First-principles data

formula; symmetry; case; method; remark; result
monoclinic hafnium oxide; No. 14; (Si_Hf + Sr_Hf) complex, charge -1, spin 1/2, about C1 symmetry; DD-PBE0 on HSE06 geometries; this charge is never the stable one; "net spin on all the Hf atoms -0.02 electrons; net spin on all the O atoms 1.02 electrons; net spin on all the Si atoms 0.00 electrons; net spin on all the Sr atoms 0.01 electrons"
HfSiO4; I41/amd; Zn on Hf's site, charge -1, spin 1/2, about Cs symmetry; PBEsol on HSE06 geometries; this charge is never the stable one; "net spin on all the Hf atoms -0.01 electrons; net spin on all the O atoms 1.01 electrons; net spin on all the Si atoms -0.01 electrons; net spin on all the Zn atoms 0.01 electrons"
HZO; No. 7; (Sc_Hf + Ta_Hf) complex, polar orthorhombic phase, Hf and Zr in alternate (001) planes, charge +1, spin 1/2, about C1 symmetry; r2SCAN on HSE06 geometries; -; "net spin on all the Hf atoms -0.01 electrons; net spin on all the O atoms 1.04 electrons; net spin on all the Sc atoms -0.01 electrons; net spin on all the Ta atoms 0.00 electrons; net spin on all the Zr atoms -0.02 electrons"